Simulation summary

rearranged form of amorphous HfO2 with F, then modified (added HF: 1.7 per nm²), recoil ejection of HfF5 from the surface, kick along the outward normal to the group HfF5 as a whole with ligands that it shared with its neighbours, which has 1 Hf-O and 4 F-Hf bonds to the surface and whose Hf lies 1.84 Å below the highest atom, 1.19 nm² cell at 0 K, one trajectory after a recoil of 10.25 eV, the departing fragment being the kicked atoms with any ligands that hung on them, less any that have broken away
functional: r2SCAN molecular dynamics
remark: may be off, as the trajectory didn't conserve energy well; a learned potential made the glass
kinetic energy of the departing fragment along the normal (at 221.8 fs): 1.05 eV
kinetic energy of the departing fragment along the normal (at 283.3 fs): 0.72 eV
kinetic energy of the departing fragment along the normal (at 355.3 fs): 0.57 eV